Relaxed structures from a DFT study of interstitial H in amorphous Sn-Zn oxide (Sn:Zn = 1:1)

They can include metastable forms and reference structures, such as a clean host or a free molecule. Learned potentials proposed many of the starting structures, and made any amorphous part.

A periodic cell (HO93Sn31Zn31, charge -1), relaxed in HSE06:
156
Lattice="12.5243 0 0 0 12.5243 0 0 0 12.5243" pbc="T T T"
Sn 11.808 5.846 0.022
Sn 5.974 1.842 0.141
O 7.781 3.061 0.128
Zn 4.862 5.571 0.173
Zn 1.059 10.365 0.156
O 0.925 6.901 0.283
Sn 4.151 8.765 0.314
Zn 8.257 11.428 0.301
O 9.791 0.238 0.413
O 6.13 8.889 0.389
O 3.996 1.458 0.497
O 10.81 7.467 0.798
O 1.492 2.24 1.009
Zn 2.532 0.364 1.137
Sn 3.259 3.215 1.224
O 5.245 3.839 1.303
O 3.987 6.997 1.305
O 12.195 4.792 1.623
Zn 2.024 6.276 1.66
Zn 11.647 8.999 1.726
Sn 8.977 7.333 1.777
O 10.279 2.573 1.903
Sn 12.367 2.893 1.924
Zn 8.567 3.674 1.87
O 0.724 9.955 2.008
O 6.373 1.614 2.114
O 9.214 5.468 2.203
O 4.262 9.614 2.212
Zn 6.372 9.577 2.234
O 7.887 10.878 2.166
Sn 10.202 0.604 2.322
O 2.449 4.572 2.448
O 12.193 0.846 2.484
O 7.271 7.867 2.634
O 9.975 8.801 2.732
O 10.818 11.248 2.701
O 2.312 11.991 2.855
Zn 6.872 0.031 3.009
O 3.772 2.436 3.206
O 2.139 7.383 3.239
Zn 4.061 7.62 3.177
Sn 0.335 11.502 3.19
Sn 5.773 3.214 3.33
O 8.709 0.472 3.565
O 7.719 3.669 3.6
Sn 9.182 10.34 3.668
Sn 3.743 10.91 3.76
O 5.704 11.218 3.803
O 0.381 3.183 3.852
Zn 8.968 5.095 4.201
H 6.982 5.782 4.169
Sn 2.752 3.878 4.308
O 4.67 4.596 4.476
O 0.039 9.869 4.515
O 9.185 6.981 4.691
O 12.17 7.001 4.734
Sn 7.177 7.467 4.69
O 5.115 7.642 4.726
Sn 1.237 8.242 4.691
Zn 12.486 4.938 4.806
O 2.891 9.509 4.82
O 7.763 9.451 4.796
O 5.957 2.086 5.004
O 0.174 12.399 5.058
Zn 12.232 1.823 5.167
O 9.924 11.34 5.247
Zn 4.249 1.366 5.312
O 1.811 5.228 5.361
O 3.588 12.135 5.378
Zn 9.02 0.599 5.51
O 10.662 4.92 5.625
Zn 6.516 10.71 5.617
O 2.702 2.474 5.786
O 10.356 1.888 5.902
Zn 5.167 5.71 6.025
Sn 10.655 7.107 6.038
Sn 11.641 10.793 6.079
Zn 3.953 8.412 6.244
Zn 1.909 12.113 6.177
O 7.325 12.429 6.188
Zn 6.901 2.896 6.433
O 10.643 9.092 6.518
O 0.121 3.142 6.599
O 6.833 6.699 6.565
O 1.878 7.869 6.553
O 5.393 9.62 6.775
Sn 10.692 3.494 7.127
Zn 2.079 5.932 7.147
O 0.921 10.588 7.093
O 8.607 3.757 7.378
O 5.939 4.369 7.394
O 3.971 6.605 7.386
O 9.323 6.679 7.515
Sn 1.824 2.6 7.612
O 1.189 0.688 7.667
O 11.984 7.143 7.745
Zn 0.743 8.609 7.926
O 7.812 10.367 7.94
O 11.149 11.394 7.971
O 6.54 1.807 8.131
Sn 7.577 5.659 8.108
Zn 9.614 9.795 8.061
Sn 7.159 12.35 8.147
O 3.716 2.179 8.355
O 1.783 4.418 8.392
Sn 6.107 9.431 8.585
O 11.201 2.289 8.762
O 10.974 4.772 8.804
Zn 10.589 0.49 8.912
Sn 0.646 11.627 8.867
Zn 8.284 2.497 8.95
Sn 5.303 3.241 9.033
O 8.712 0.557 9.07
Sn 10.557 6.718 9.12
O 4.091 8.929 9.121
O 5.678 11.476 9.134
O 6.296 7.189 9.175
Sn 4.228 6.808 9.371
O 9.982 8.634 9.536
O 1.125 9.677 9.557
O 2.566 11.96 9.625
O 7.04 4.143 9.674
O 4.221 4.787 9.77
O 8.685 6.075 9.889
O 2.276 6.565 9.921
Zn 3.427 1.204 10.096
Sn 3.023 10.16 10.267
O 12.008 12.436 10.284
O 1.859 2.42 10.351
Sn 11.263 3.534 10.381
Sn 2.214 4.478 10.407
O 6.841 9.457 10.424
O 9.275 2.963 10.536
O 5.204 2.091 10.751
O 11.594 7.182 10.842
O 0.278 4.683 11.048
Zn 1.14 7.64 11.05
Zn 6.038 11.202 11.098
Sn 8.223 4.622 11.267
O 4.71 7.33 11.316
Sn 6.776 7.716 11.369
Sn 10.239 8.738 11.511
O 9.312 10.518 11.535
Zn 0.719 1.283 11.551
O 4.318 10.558 11.714
Zn 10.942 11.6 11.688
O 10.208 4.846 11.836
O 11.605 2.292 11.937
O 2.333 9.052 11.876
O 6.813 5.81 12.089
O 6.771 0.032 12.233
O 3.128 4.546 12.226
O 11.743 9.852 12.238
Zn 9.619 2.034 12.252
O 8.592 7.83 12.305
O 1.432 12.169 12.312

A periodic cell (HO93Sn31Zn31, charge -1), relaxed in r2SCAN:
156
Lattice="12.5243 0 0 0 12.5243 0 0 0 12.5243" pbc="T T T"
Sn 5.92 1.769 0.002
Sn 11.818 5.912 0.002
Zn 9.605 2.357 0.095
O 8.832 8.02 0.089
O 0.885 12.158 0.143
O 3.815 1.325 0.155
O 7.721 3.125 0.155
O 0.887 7.106 0.223
Zn 1.137 10.25 0.236
Sn 4.3 8.742 0.265
O 6.287 8.886 0.42
Zn 8.353 11.667 0.405
O 9.852 0.446 0.59
O 5.139 3.686 0.557
O 1.478 2.203 0.977
Sn 3.228 3.192 1.03
Zn 2.429 0.363 1.114
O 4.02 6.968 1.171
O 10.962 7.069 1.387
O 0.066 4.821 1.456
Zn 1.936 6.188 1.531
Zn 7.219 4.477 1.618
Zn 11.817 8.749 1.766
Sn 12.377 2.943 1.881
O 6.187 1.479 1.967
O 10.365 2.764 2.056
Sn 9.106 7.278 2.106
O 0.785 9.876 2.1
O 4.32 9.56 2.178
Zn 6.465 9.669 2.245
O 7.95 11.016 2.253
O 2.717 4.636 2.352
O 8.726 5.368 2.449
Sn 10.212 0.806 2.519
O 12.237 0.974 2.728
O 10.824 11.397 2.725
O 7.268 7.883 2.763
O 10.082 8.887 2.807
O 2.343 11.977 2.834
O 3.711 2.38 3.015
O 2.093 7.331 3.139
Zn 4.022 7.543 3.075
Zn 6.799 0.209 3.235
Sn 0.34 11.521 3.17
Sn 5.71 3.202 3.269
O 8.639 0.828 3.696
Sn 9.267 10.417 3.692
Sn 3.756 10.841 3.721
O 0.478 3.311 3.827
O 5.734 11.149 3.793
Sn 2.615 3.793 4.191
H 8.352 2.667 4.255
Zn 9.059 4.994 4.385
O 4.527 4.316 4.645
O 9.155 6.994 4.622
O 5.132 7.434 4.625
Sn 1.236 8.21 4.636
O 0.09 9.897 4.55
O 5.902 1.789 4.742
O 8.012 3.434 4.751
O 12.118 7.027 4.753
Sn 7.163 7.676 4.774
O 2.983 9.367 4.779
Zn 12.488 4.997 4.889
O 7.871 9.555 4.896
Zn 4.12 1.307 5.1
Zn 12.301 1.849 5.128
O 0.244 12.41 5.103
O 1.832 5.247 5.295
O 9.981 11.463 5.26
O 3.61 12.022 5.386
Zn 9.058 0.647 5.649
Zn 6.507 10.772 5.615
O 2.56 2.316 5.681
O 10.679 5.006 5.738
O 10.433 1.915 5.932
Zn 5.067 5.589 5.918
O 7.007 6.111 5.993
Sn 10.608 7.158 6.091
Sn 11.699 10.844 6.1
Zn 6.833 2.761 6.234
Zn 3.981 8.321 6.187
Zn 1.94 12.121 6.207
O 7.327 12.45 6.181
O 1.824 7.836 6.541
O 10.598 9.156 6.466
O 0.127 3.192 6.59
O 5.624 9.332 6.617
Zn 2.091 5.916 7.072
Sn 10.705 3.509 7.199
O 0.961 10.562 7.16
O 5.896 4.251 7.3
O 3.979 6.557 7.274
O 8.665 3.784 7.497
Sn 1.822 2.567 7.59
O 9.15 6.782 7.592
O 1.202 0.649 7.712
O 11.85 7.204 7.832
Sn 7.511 5.538 7.908
Zn 0.731 8.58 7.933
O 7.858 10.385 7.897
O 6.564 1.806 8.037
Zn 9.679 9.947 8.039
O 11.171 11.428 8.011
Sn 7.139 12.339 8.155
O 1.785 4.438 8.321
O 3.67 2.143 8.356
Sn 6.251 9.285 8.517
O 6.303 7.119 8.665
O 11.263 2.32 8.829
O 10.767 4.852 8.918
Sn 0.656 11.609 8.936
O 8.742 0.578 8.98
Zn 8.287 2.493 8.957
Sn 5.292 3.203 8.958
O 4.19 8.885 9.032
Zn 10.608 0.5 9.09
O 5.707 11.312 9.104
Sn 10.399 6.818 9.234
Sn 4.314 6.769 9.271
O 9.972 8.8 9.524
O 7.026 4.282 9.63
O 1.188 9.593 9.597
O 4.229 4.763 9.768
O 2.524 11.971 9.839
O 2.338 6.642 9.869
Sn 3.157 10.136 10.209
Zn 3.411 1.26 10.261
Sn 2.14 4.54 10.325
O 8.52 6.415 10.262
O 1.801 2.45 10.354
Sn 11.213 3.56 10.448
O 7.035 9.258 10.374
O 12.041 12.461 10.356
O 5.28 1.979 10.578
O 9.236 2.945 10.582
O 0.21 4.824 10.925
O 11.418 7.305 10.969
Zn 1.178 7.75 10.978
Zn 6.282 11.03 11.062
O 5.014 7.217 11.195
Sn 8.224 4.616 11.274
Sn 7.108 7.632 11.543
Sn 10.194 9.02 11.486
Zn 0.682 1.325 11.571
O 4.511 10.475 11.63
O 9.443 10.847 11.561
O 10.201 4.824 11.925
O 2.451 9.102 11.87
O 6.846 0.007 12.078
O 11.615 2.389 12.057
Zn 11.212 11.78 12.095
O 2.856 4.693 12.183
Zn 4.72 5.555 12.412
O 11.75 9.794 12.43
O 6.991 5.778 12.451

A periodic cell (HO93Sn31Zn31, charge -1), relaxed in HSE06:
156
Lattice="12.5243 0 0 0 12.5243 0 0 0 12.5243" pbc="T T T"
Sn 5.903 1.785 0.015
Sn 11.812 5.892 0.001
Zn 9.621 2.362 0.079
O 7.72 3.13 0.144
O 8.811 8.033 0.077
O 0.926 12.161 0.091
O 3.825 1.346 0.212
O 0.88 7.067 0.23
Zn 1.119 10.254 0.233
Sn 4.291 8.737 0.267
O 6.266 8.859 0.421
Zn 8.349 11.677 0.376
O 9.856 0.436 0.573
O 5.131 3.694 0.581
O 1.467 2.217 0.988
Sn 3.224 3.191 1.036
Zn 2.415 0.366 1.119
O 3.999 6.98 1.176
O 10.943 7.089 1.34
O 0.008 4.811 1.477
Zn 7.24 4.463 1.628
Zn 1.925 6.199 1.566
Zn 11.78 8.774 1.759
Sn 12.399 2.942 1.93
O 6.188 1.49 1.969
O 10.401 2.728 2.042
Sn 9.097 7.28 2.055
O 0.755 9.889 2.094
O 4.314 9.566 2.17
Zn 6.461 9.651 2.24
O 7.949 11.005 2.244
O 2.665 4.61 2.351
Sn 10.234 0.78 2.488
O 8.741 5.389 2.452
O 12.246 0.944 2.718
O 10.827 11.379 2.729
O 7.289 7.872 2.759
O 10.055 8.869 2.809
O 2.334 11.949 2.831
O 3.717 2.403 3.034
Zn 4.019 7.573 3.088
Zn 6.826 0.177 3.166
O 2.093 7.329 3.177
Sn 0.338 11.511 3.184
Sn 5.707 3.204 3.277
O 8.67 0.797 3.662
Sn 9.259 10.408 3.679
Sn 3.753 10.839 3.717
O 5.72 11.157 3.783
O 0.48 3.295 3.853
Sn 2.628 3.806 4.2
H 8.367 2.68 4.261
Zn 9.08 5.003 4.383
O 4.523 4.363 4.621
O 5.167 7.477 4.622
O 0.106 9.893 4.56
O 9.162 6.992 4.667
Sn 1.238 8.21 4.661
O 5.896 1.832 4.766
O 8.053 3.438 4.776
O 12.126 7.034 4.791
Sn 7.191 7.665 4.76
O 2.989 9.365 4.766
Zn 12.495 4.996 4.911
O 7.854 9.551 4.871
Zn 4.119 1.309 5.087
O 0.227 12.396 5.104
Zn 12.29 1.841 5.162
O 9.981 11.428 5.245
O 1.832 5.232 5.311
O 3.593 12.03 5.359
Zn 9.071 0.629 5.616
Zn 6.501 10.777 5.609
O 2.572 2.341 5.683
O 10.694 5.008 5.758
O 10.426 1.918 5.947
Zn 5.079 5.601 5.925
O 7.002 6.146 6.017
Sn 10.612 7.154 6.116
Sn 11.693 10.829 6.096
Zn 6.834 2.78 6.243
Zn 4.002 8.34 6.191
Zn 1.933 12.114 6.201
O 7.337 12.446 6.193
O 1.827 7.844 6.548
O 10.61 9.148 6.477
O 0.123 3.179 6.616
O 5.594 9.393 6.661
Zn 2.113 5.918 7.079
Sn 10.698 3.513 7.201
O 0.953 10.569 7.154
O 5.908 4.262 7.314
O 3.988 6.574 7.283
O 8.671 3.806 7.516
Sn 1.837 2.576 7.576
O 9.154 6.768 7.611
O 1.229 0.659 7.714
O 11.834 7.21 7.848
Sn 7.509 5.547 7.916
Zn 0.723 8.579 7.938
O 7.856 10.382 7.917
Zn 9.68 9.937 8.047
O 11.18 11.426 7.986
O 6.572 1.809 8.059
Sn 7.156 12.34 8.154
O 3.687 2.17 8.337
O 1.796 4.427 8.325
Sn 6.243 9.302 8.534
O 6.302 7.13 8.672
O 11.228 2.337 8.822
O 10.782 4.862 8.917
Sn 0.674 11.61 8.918
Zn 10.621 0.503 9.047
O 8.746 0.57 8.983
Zn 8.295 2.489 8.955
Sn 5.306 3.214 8.966
O 4.194 8.883 9.064
O 5.729 11.334 9.107
Sn 10.392 6.811 9.245
Sn 4.325 6.765 9.275
O 9.973 8.788 9.534
O 7.019 4.309 9.634
O 1.193 9.613 9.586
O 4.227 4.764 9.75
O 2.547 11.948 9.799
O 2.353 6.624 9.865
Zn 3.417 1.251 10.185
Sn 3.138 10.119 10.215
O 1.822 2.446 10.347
Sn 2.145 4.522 10.321
O 8.519 6.419 10.276
O 12.05 12.442 10.318
Sn 11.201 3.571 10.434
O 7.005 9.254 10.386
O 5.259 2.003 10.594
O 9.223 2.974 10.573
O 0.216 4.808 10.928
O 11.402 7.287 10.976
Zn 1.211 7.702 11.003
Zn 6.24 11.053 11.06
O 5.011 7.202 11.198
Sn 8.219 4.623 11.273
Sn 7.093 7.627 11.536
Sn 10.191 9 11.484
Zn 0.681 1.334 11.556
O 4.486 10.458 11.633
O 9.438 10.818 11.558
O 10.199 4.821 11.917
O 2.444 9.09 11.872
O 11.598 2.37 11.99
Zn 11.197 11.767 12.037
O 6.816 0.019 12.095
O 2.863 4.664 12.17
Zn 4.706 5.555 12.427
O 7.007 5.786 12.448
O 11.738 9.789 12.41

A periodic cell (HO93Sn31Zn31, charge -1), relaxed in r2SCAN:
156
Lattice="12.5243 0 0 0 12.5243 0 0 0 12.5243" pbc="T T T"
Sn 5.942 1.869 0.122
Zn 4.985 5.428 0.087
O 8.503 8.054 0.051
O 7.788 3.091 0.155
Zn 8.235 11.459 0.336
O 9.772 0.281 0.417
O 3.96 1.443 0.41
O 1.068 6.983 0.352
O 5.743 9.09 0.479
Sn 4.123 10.422 0.647
O 1.465 2.286 0.885
O 10.847 7.466 0.899
H 4.705 7.678 0.951
Zn 2.672 0.218 1.192
Sn 3.226 3.221 1.152
O 5.254 3.737 1.171
O 4.15 6.916 1.213
O 12.284 4.926 1.538
Zn 11.654 9.077 1.719
Sn 12.328 2.963 1.776
O 10.227 2.653 1.936
Zn 8.423 3.713 1.94
O 0.757 10.02 1.918
Zn 1.417 6.114 2.033
Sn 9.079 7.292 1.98
O 6.404 1.599 2.119
O 7.786 10.821 2.131
Sn 10.25 0.673 2.31
Zn 6.39 9.428 2.341
O 2.487 4.593 2.421
O 9.25 5.397 2.362
O 12.234 0.924 2.455
O 10.86 11.301 2.647
O 7.205 7.661 2.704
O 4.421 9.502 2.711
O 9.985 8.896 2.77
O 2.369 12.016 3.048
Zn 6.837 12.515 2.97
O 3.678 2.359 3.065
Zn 3.977 7.56 3.117
Sn 0.387 11.539 3.152
O 2.063 7.428 3.253
Sn 5.646 3.042 3.408
O 8.722 0.344 3.52
Sn 9.202 10.501 3.628
O 7.533 3.776 3.683
O 0.374 3.239 3.769
O 5.694 11.461 4.025
Sn 3.784 10.958 4.063
Sn 2.619 3.714 4.25
O 4.552 4.448 4.434
Zn 8.901 5.055 4.358
O 0.067 9.89 4.476
O 9.109 7.041 4.576
O 12.134 6.999 4.733
O 5.117 7.368 4.676
O 7.753 9.561 4.692
Sn 7.133 7.64 4.772
Sn 1.225 8.253 4.797
Zn 12.437 4.926 4.878
O 0.165 12.446 5.036
Zn 12.262 1.868 5.113
O 2.91 9.461 5.05
O 5.833 2.025 5.151
O 9.972 11.412 5.25
O 1.797 5.214 5.251
Zn 9.091 0.659 5.473
O 10.564 4.968 5.631
Zn 6.57 10.79 5.645
O 3.628 12.121 5.73
O 10.37 1.972 5.826
O 2.541 2.372 5.793
Zn 5.122 5.539 5.896
O 7.065 6.044 5.992
Sn 10.587 7.152 6.008
Zn 4.267 1.397 6.074
Sn 11.671 10.804 6.064
O 7.445 12.471 6.14
Zn 4.015 8.296 6.231
Zn 1.837 12.205 6.201
Zn 6.984 2.876 6.386
O 10.586 9.129 6.433
O 0.086 3.245 6.547
O 5.708 9.281 6.572
O 1.773 7.781 6.669
Zn 2.079 5.868 7.031
Sn 10.682 3.519 7.149
O 0.907 10.585 7.084
O 3.982 6.511 7.234
O 8.594 3.711 7.387
O 5.927 4.299 7.388
O 9.185 6.77 7.462
O 0.994 0.717 7.662
Sn 1.723 2.581 7.694
O 11.846 7.188 7.766
O 7.909 10.334 7.865
Sn 7.549 5.585 7.997
O 11.12 11.393 7.992
O 6.592 1.749 8.092
O 3.765 2.033 8.128
Zn 0.727 8.487 8.122
Zn 9.722 9.85 8.067
Sn 7.299 12.321 8.085
O 1.752 4.468 8.337
Sn 6.241 9.306 8.496
O 6.308 7.147 8.675
O 11.273 2.324 8.781
O 10.892 4.806 8.808
Zn 10.643 0.528 8.948
O 5.765 11.381 8.908
Sn 0.625 11.598 8.874
Zn 8.261 2.485 9.017
Sn 5.311 3.132 8.987
O 4.181 8.866 8.973
O 8.765 0.558 9.134
Sn 10.413 6.763 9.123
Sn 4.326 6.713 9.226
O 9.804 8.675 9.543
O 2.55 11.949 9.488
O 4.213 4.68 9.625
O 1.153 9.691 9.587
O 7.013 4.063 9.73
O 8.59 6.059 9.842
Zn 3.45 1.071 10.073
O 1.871 2.412 10.15
O 2.451 6.596 10.067
Sn 3.109 10.122 10.119
Sn 2.235 4.514 10.336
O 12.024 12.473 10.321
Sn 11.263 3.581 10.416
O 6.819 9.365 10.42
O 9.3 2.961 10.559
O 5.155 1.986 10.67
Zn 6.275 11.343 10.835
O 11.348 7.233 10.863
O 0.309 4.732 11
O 4.846 7.084 11.171
O 4.429 11.103 11.235
Sn 8.238 4.657 11.28
Sn 10.126 8.806 11.527
O 9.228 10.623 11.472
Zn 0.774 1.291 11.582
Sn 6.659 7.853 11.695
Zn 10.899 11.664 11.685
O 10.244 4.88 11.853
O 11.638 2.352 12.031
Zn 2.721 7.267 11.966
O 2.708 9.296 11.986
O 3.153 4.569 12.146
O 6.82 0.089 12.171
Zn 9.586 2.083 12.292
O 6.941 5.877 12.255
O 11.65 9.915 12.255
Sn 11.901 6.023 12.4
O 1.433 12.17 12.373
Zn 1.025 10.29 12.514

A periodic cell (HO93Sn31Zn31, charge -1), relaxed in HSE06:
156
Lattice="12.5243 0 0 0 12.5243 0 0 0 12.5243" pbc="T T T"
O 8.504 8.044 0.032
Sn 5.931 1.876 0.135
Zn 4.982 5.428 0.089
O 7.782 3.095 0.151
O 1.056 6.956 0.346
Zn 8.237 11.479 0.333
O 9.782 0.283 0.411
O 3.961 1.455 0.442
O 5.735 9.075 0.481
Sn 4.114 10.4 0.635
O 1.449 2.31 0.903
O 10.843 7.459 0.882
H 4.702 7.674 0.953
Zn 2.683 0.197 1.19
Sn 3.219 3.222 1.159
O 5.244 3.736 1.169
O 4.15 6.917 1.216
O 12.273 4.914 1.529
Zn 11.636 9.088 1.7
Sn 12.337 2.968 1.818
O 10.252 2.638 1.924
Zn 8.426 3.724 1.927
Sn 9.082 7.29 1.94
O 0.736 10.033 1.92
Zn 1.412 6.113 2.034
O 6.394 1.613 2.126
O 7.789 10.828 2.136
Sn 10.263 0.659 2.293
Zn 6.396 9.423 2.337
O 2.473 4.581 2.429
O 9.258 5.411 2.351
O 12.231 0.913 2.473
O 10.856 11.293 2.648
O 7.231 7.653 2.692
O 4.432 9.506 2.718
O 9.966 8.887 2.751
Zn 6.841 0.004 2.983
O 3.69 2.386 3.077
Zn 3.975 7.576 3.125
O 2.36 11.992 3.055
Sn 0.381 11.533 3.162
O 2.059 7.415 3.276
Sn 5.652 3.057 3.407
O 8.743 0.354 3.503
Sn 9.197 10.486 3.611
O 7.524 3.807 3.657
O 0.367 3.237 3.785
O 5.682 11.473 4.029
Sn 3.784 10.951 4.054
Sn 2.644 3.731 4.255
Zn 8.936 5.057 4.338
O 4.566 4.46 4.436
O 0.08 9.887 4.486
O 9.125 7.037 4.596
O 5.151 7.39 4.677
Sn 7.162 7.621 4.746
O 7.743 9.546 4.674
O 12.143 7.001 4.768
Sn 1.227 8.254 4.806
Zn 12.448 4.916 4.911
O 2.915 9.454 5.035
O 0.145 12.434 5.036
Zn 12.246 1.867 5.129
O 5.841 2.048 5.145
O 9.968 11.376 5.226
O 1.807 5.199 5.266
Zn 9.108 0.632 5.456
O 10.572 4.963 5.646
Zn 6.571 10.784 5.64
O 3.61 12.124 5.703
O 10.359 1.974 5.842
O 2.556 2.395 5.792
Zn 5.136 5.561 5.901
Zn 4.267 1.39 6.034
O 7.069 6.067 6.002
Sn 10.593 7.147 6.024
Sn 11.666 10.794 6.058
Zn 4.032 8.314 6.236
Zn 1.825 12.198 6.197
O 7.454 12.465 6.15
Zn 6.965 2.886 6.416
O 10.601 9.12 6.441
O 0.081 3.237 6.565
O 5.676 9.337 6.616
O 1.769 7.788 6.667
Zn 2.097 5.874 7.038
O 0.897 10.598 7.079
Sn 10.675 3.518 7.155
O 3.988 6.527 7.246
O 8.596 3.726 7.398
O 5.939 4.319 7.415
O 9.193 6.764 7.464
O 1.022 0.73 7.671
Sn 1.739 2.591 7.678
O 11.833 7.185 7.778
O 7.902 10.334 7.886
Sn 7.554 5.595 7.992
O 11.122 11.396 7.965
O 6.584 1.749 8.103
O 3.767 2.057 8.138
Zn 0.717 8.482 8.12
Zn 9.716 9.841 8.067
Sn 7.303 12.322 8.084
O 1.766 4.459 8.34
Sn 6.233 9.318 8.515
O 6.308 7.152 8.672
O 11.241 2.333 8.777
O 10.898 4.806 8.804
Zn 10.645 0.526 8.929
O 5.784 11.396 8.92
Sn 0.632 11.601 8.861
Zn 8.259 2.487 9.021
Sn 5.316 3.138 9.006
O 4.184 8.861 9.001
O 8.764 0.559 9.117
Sn 10.407 6.752 9.125
Sn 4.338 6.708 9.233
O 9.812 8.663 9.546
O 2.548 11.935 9.488
O 4.212 4.68 9.625
O 1.157 9.701 9.568
O 7.007 4.047 9.748
O 8.589 6.031 9.82
Zn 3.438 1.086 10.035
O 2.467 6.58 10.067
Sn 3.099 10.114 10.116
O 1.874 2.421 10.158
Sn 2.235 4.507 10.337
O 12.018 12.443 10.294
Sn 11.254 3.586 10.405
O 6.813 9.353 10.426
O 9.296 2.971 10.561
O 5.149 1.994 10.686
Zn 6.253 11.364 10.84
O 11.325 7.214 10.865
O 0.302 4.733 10.984
O 4.859 7.072 11.168
O 4.422 11.063 11.23
Sn 8.233 4.649 11.27
Sn 10.125 8.795 11.519
O 9.231 10.603 11.49
Zn 0.775 1.312 11.591
Sn 6.651 7.853 11.696
Zn 10.898 11.647 11.67
O 10.235 4.879 11.844
O 11.635 2.351 11.985
Zn 2.7 7.266 11.955
O 2.691 9.292 11.972
O 3.147 4.55 12.144
O 6.803 0.099 12.188
O 6.952 5.882 12.235
O 11.647 9.894 12.24
Zn 9.609 2.101 12.297
Sn 11.895 6.006 12.393
O 1.422 12.186 12.375
Zn 1.02 10.308 12.52

A periodic cell (O93Sn31Zn31), relaxed in r2SCAN:
155
Lattice="12.5243 0 0 0 12.5243 0 0 0 12.5243" pbc="T T T"
Zn 1.043 10.268 0.041
Sn 5.946 1.84 0.089
O 7.751 3.06 0.114
Zn 4.956 5.593 0.2
Sn 4.263 9.004 0.34
Zn 8.234 11.432 0.294
O 9.758 0.267 0.402
O 3.967 1.476 0.389
O 0.902 6.96 0.442
O 6.239 9.018 0.405
O 1.489 2.267 0.864
O 10.878 7.396 0.999
Zn 2.558 0.362 1.105
Sn 3.228 3.269 1.124
O 3.972 7.115 1.079
O 5.225 3.832 1.202
O 12.231 4.849 1.549
Sn 12.316 2.9 1.75
Zn 11.677 8.999 1.732
O 10.197 2.633 1.898
Zn 8.402 3.69 1.906
Sn 9.073 7.295 1.947
O 0.752 9.983 1.945
O 6.373 1.614 2.094
Zn 1.291 6.072 2.094
O 7.867 10.883 2.142
Sn 10.192 0.661 2.308
O 9.211 5.388 2.3
Zn 6.417 9.548 2.325
O 4.31 9.643 2.271
O 12.199 0.897 2.387
O 2.467 4.613 2.403
O 7.214 7.723 2.677
O 10.836 11.311 2.676
O 9.985 8.88 2.783
O 2.354 12.037 2.866
Zn 6.849 0.022 2.976
O 3.671 2.385 3.039
Zn 3.954 7.534 3.024
Sn 0.362 11.542 3.115
O 2.046 7.396 3.224
Sn 5.632 3.101 3.354
O 8.69 0.434 3.562
O 0.375 3.202 3.747
O 7.52 3.804 3.657
Sn 9.212 10.467 3.658
Sn 3.754 10.97 3.845
O 5.72 11.239 3.83
Sn 2.605 3.723 4.22
Zn 8.953 5.027 4.281
O 4.533 4.488 4.419
O 0.038 9.903 4.457
O 9.087 6.995 4.574
O 5.09 7.492 4.567
O 12.122 6.997 4.704
Sn 7.124 7.64 4.718
Sn 1.199 8.273 4.724
O 7.763 9.551 4.749
O 2.928 9.47 4.833
Zn 12.427 4.902 4.862
O 0.185 12.447 4.994
Zn 12.229 1.853 5.091
O 5.843 2.03 5.072
O 1.775 5.202 5.247
O 9.941 11.423 5.271
Zn 9.017 0.65 5.514
O 3.64 12.129 5.529
O 10.567 4.95 5.603
Zn 6.511 10.784 5.619
O 2.551 2.368 5.748
O 10.35 1.935 5.843
Zn 4.265 1.397 5.936
Zn 5.069 5.558 5.906
O 6.954 6.165 6.042
Sn 10.577 7.14 5.988
Sn 11.665 10.818 6.047
Zn 1.88 12.166 6.14
Zn 3.959 8.334 6.166
O 7.337 12.464 6.152
Zn 6.961 2.882 6.343
O 10.585 9.123 6.413
O 0.071 3.224 6.522
O 1.806 7.846 6.59
O 5.576 9.368 6.593
Zn 2.071 5.905 7.006
O 0.927 10.594 7.037
Sn 10.66 3.506 7.128
O 3.96 6.549 7.24
O 8.571 3.722 7.335
O 5.901 4.303 7.34
O 9.179 6.743 7.463
O 1.084 0.689 7.635
Sn 1.728 2.585 7.622
O 11.863 7.147 7.728
O 7.831 10.355 7.845
Sn 7.515 5.605 7.985
Zn 0.696 8.52 8.033
Zn 9.652 9.875 8.004
O 11.14 11.394 7.967
O 6.563 1.765 8.072
O 3.752 2.057 8.114
Sn 7.206 12.321 8.121
O 1.759 4.46 8.296
Sn 6.156 9.342 8.491
O 6.278 7.157 8.717
O 11.284 2.311 8.755
O 10.816 4.789 8.811
Sn 0.645 11.605 8.844
Zn 10.629 0.514 8.917
Zn 8.267 2.481 8.947
O 8.753 0.561 9.047
Sn 5.306 3.163 8.954
O 4.111 8.891 8.989
O 5.699 11.397 9.046
Sn 10.418 6.764 9.108
Sn 4.299 6.754 9.247
O 9.923 8.714 9.471
O 1.105 9.704 9.532
O 7.039 4.112 9.642
O 4.228 4.71 9.645
O 2.595 11.925 9.558
O 8.542 6.173 9.913
Zn 3.454 1.114 9.989
O 2.419 6.553 10.033
O 1.865 2.395 10.149
Sn 3.026 10.08 10.192
Sn 2.22 4.464 10.291
O 6.894 9.351 10.345
O 12.03 12.474 10.29
Sn 11.256 3.55 10.393
O 9.28 2.927 10.524
O 5.162 2.014 10.644
O 11.326 7.188 10.875
O 0.289 4.716 10.984
Zn 6.136 11.185 10.991
Sn 8.223 4.622 11.243
O 4.886 7.308 11.172
O 9.254 10.618 11.435
Zn 0.745 1.247 11.509
Sn 6.893 7.729 11.484
Sn 10.193 8.833 11.457
O 4.379 10.627 11.587
Zn 10.918 11.668 11.688
O 10.205 4.806 11.852
Zn 2.441 6.942 11.945
O 2.454 9.018 11.888
O 11.64 2.32 12.011
O 3.096 4.666 12.136
O 6.766 0.035 12.174
O 6.895 5.819 12.198
Zn 9.582 2.068 12.274
O 11.663 9.913 12.281
O 1.443 12.123 12.305
Sn 11.802 5.957 12.43
O 8.67 7.903 12.447
